DFT-PBE gives Mn3Co3C8 (space group R-3m) a density ρ of 5.680 g/cm³, a nearest-neighbor distance averaged over all atoms of 1.865 Å, a lattice parameter a of 5.304 Å, a c of 15.76 Å and an average C-site bond length (4 nearest neighbors) of 1.938 Å. DFT-PBE gives Ni2FeMo intermetallic (space group P4/mmm, no. 123) a density ρ of 9.077 g/cm³, a nearest-neighbor distance averaged over all atoms of 2.538 Å, a lattice parameter a of 2.581 Å, a c of 7.395 Å and an average Mo-site bond length (12 nearest neighbors) of 2.642 Å.